First-principles data

Compound  System  Functional  Portion of the band attributable to the stated motion [%]
OH-terminated α-cristobalite SiO₂(101) with 4.9 single Si-OH groups per nm²  band of the bend of OH bonded to Si (mixed with the Si-O stretch of OH bonded to Si; motion of the slab's own bonds; the lower in wavenumber of 2 such; one mode per cell) at the reacting site before the step O-SiMe3* + AlMe3 → O-AlMe2* + SiMe4 (earlier: SiMe3(NMe2) binds at O-H and loses NMe2 as HNMe2), 1.6 nm² cell  r²SCAN+rVV10  39